Task: estimate the optB88-vdW//r2SCAN+rVV10 result for the reaction [C2H2N3]* + MoO2Cl2 → Cl* + [C2H2N3]MoO2Cl at a full inhibitor layer of 1,2,4-triazole (bound by triazole + OH* → C2H2N3* + H2O; 3.4 per nm²) on amorphous SiO₂ with 4.1 OH/nm² (1.45 nm² cell) (remark: not checked against measurements; from a constrained structure, not a true saddle; one patch of a glass that a learned potential made; the slab has a lower form).
Answer: ETS relative to the separated reactants 0.58 eV and activation energy Ea referenced to the adsorbed state 1.68 eV